PBEsol predicts that CdZnTe2 [P-4m2] (-1.5% uniaxial strain along [100]) has an energy difference ΔE with respect to the unstrained lattice of 1.208 meV per atom and a stress along the uniaxial loading direction (positive for tension) of -0.772 GPa. PET-MAD-S 1.6 (machine-learned potential) gives hexagonal LuH$_3$O$_3$ [P6$_3$] (ε$_{biax}$ = +1.5% in the (11$\bar{2}$0) plane) an energy difference ΔE with respect to the unstrained lattice of 1.889 meV per atom and a mean in-plane stress σ$_∥$ (positive = tensile) of 2.470 GPa. rigid-ion Morse (force field) gives GeSi3O8 [C2/m] (+2% biaxial strain in the (100) plane, other dimensions held) an energy difference ΔE with respect to the unstrained lattice of 15.46 meV per atom and a mean in-plane stress σ$_∥$ (positive = tensile) of 13.76 GPa. PBE predicts that monoclinic ZnSiO$_3$ [C2/m] (ε$_{biax}$ = -2.4% in the (010) plane) (remark: doubtful) has an energy difference ΔE with respect to the unstrained lattice of 14.41 meV per atom. MACE-MPA-0+D3(BJ) (machine-learned potential) predicts that CdZn3O4 [R3m] (-1.5% biaxial strain in the (0001) plane) has an energy difference ΔE with respect to the unstrained lattice of 3.506 meV per atom and a mean in-plane stress σ$_∥$ (positive = tensile) of -2.887 GPa. PBEsol predicts that trigonal Cd$_4$Hg$_2$SeS$_5$ [P3m1] (ε$_{biax}$ = +4.5% in the (11$\bar{2}$0) plane) has an energy difference ΔE with respect to the unstrained lattice of 27.44 meV per atom and a mean in-plane stress σ$_∥$ (positive = tensile) of 3.805 GPa. PET-OMAD-S (machine-learned potential) gives orthorhombic Sc$_2$InN$_3$ [Immm] (+2.4% (001) biaxial strain, out-of-plane dimension fixed) an energy difference ΔE with respect to the unstrained lattice of 18.31 meV per atom and a mean in-plane stress σ$_∥$ (positive = tensile) of 10.00 GPa. PET-OMat-S (machine-learned potential) gives monoclinic ZrTiSi$_2$ [P2$_1$/m] (ε$_{biax}$ = +1% in the (100) plane) an energy difference ΔE with respect to the unstrained lattice of 2.942 meV per atom and a mean in-plane stress σ$_∥$ (positive = tensile) of 2.815 GPa. rev-vdW-DF2 gives trigonal WMoSe$_2$Te$_2$ [P3m1] (ε$_{biax}$ = -2% in the (0001) plane) (remark: doubtful) an energy difference ΔE with respect to the unstrained lattice of 11.00 meV per atom. GFN1-xTB (tight binding) predicts that an ultrathin sheet of WMoSe$_4$ (uniaxial ε = +2.4% along the shortest lattice translation) has an energy difference ΔE with respect to the unstrained lattice of 4.839 meV per atom and a 2D uniaxial stress σ (positive in tension) of 1.962 N/m. PET-OMat-S (machine-learned potential) gives MoPt2-type VPt$_2$ [Immm] (ε$_{biax}$ = +1.2% in the (100) plane) an energy difference ΔE with respect to the unstrained lattice of 5.637 meV per atom and a mean in-plane stress σ$_∥$ (positive = tensile) of 5.083 GPa. rev-vdW-DF2 predicts that trigonal Ta$_2$Nb$_4$C$_3$ [P$\bar{3}$m1] (-0.75% uniaxial strain parallel to [1$\bar{1}$00]) has an energy difference ΔE with respect to the unstrained lattice of 0.579 meV per atom and a stress along the uniaxial loading direction (positive for tension) of -1.934 GPa.